{"compound": "zinc beryllium sulfide ZnBe2S3", "space_group": "Fdd2", "method": "HSE06 hybrid DFT", "calculated E_g (direct) [eV]": 4.10}
{"compound": "magnesium iron niobium oxide Mg2FeNb2O8", "space_group": "C2/c", "method": "r2SCAN meta-GGA", "bulk modulus B_0 [GPa]": 153}